Calculated properties

We ran r²SCAN on a He interstitial defect in triclinic Ag4Zn3Al2 (P-1) and found that its volume that one added He atom takes up is 16.9 Å³ and its change of the cell's net moment with one He atom added is 0.00 μB.
We ran r²SCAN on a He interstitial defect in hexagonal Ta3SiC2 (P6_3/mmc) and found that its volume that one added He atom takes up is 6.6 Å³ and its change of the cell's net moment with one He atom added is 0.00 μB.
When a He interstitial defect in tetragonal Mg5Ag3 (I4/mcm) is calculated with r²SCAN (remark: in a cell of 16 atoms), the volume that one added He atom takes up is 16.0 Å³.
When a He interstitial defect in monoclinic Pt3Si is calculated with r²SCAN, the volume that one added He atom takes up is 12.3 Å³ and the change of the cell's net moment with one He atom added is 0.00 μB.